First-principles data

At the r2SCAN+rVV10 level, Cmcm Sr3Sn2O7(100) on Fd-3m Si(110) shows a work per unit area to separate the interface into two free surfaces of 1.08 J/m², a shortest nearest-neighbour distance across the interface of 1.63 Å and an interfacial dipole shift of -3.67 eV.